crystal, system, theory, minimum Ca–S interatomic distance in charge state 0 [angstrom], "off-center distance of the Ca dopant, charge state 0 [angstrom]", minimum Ca–S interatomic distance in charge state -1 [angstrom], "off-center distance of the Ca dopant, charge state -1 [angstrom]", minimum Ca–S interatomic distance in charge state -2 [angstrom], "off-center distance of the Ca dopant, charge state -2 [angstrom]"
CdI2-type hafnium disulfide, point defect Ca_{Hf}, HSE06, 2.60, 0.75, 2.71, 0.02, 2.70, 0.00